Simulation summary

indium phosphide (InP) (F-43m), cadmium on the indium sublattice at the In-core 90° Shockley partial dislocation, Burgers vector 1/6⟨112⟩, line along ⟨110⟩, glide plane (111), core structure: glide set, with the double-period reconstruction, one defect per 16.7 Å of line by DFT-r2SCAN => nearest-neighbor distance of Cd at the dislocation core, charge state +1 2.48 angstrom, q_Löwdin(Cd) at the dislocation core, defect charge q = +1 1.24 e, lowest-energy site to core center distance (q = +1) 3.5 angstrom, excess Voronoi cell volume in the defect-free core at its preferred segregation site (charge state +1) 8.8 %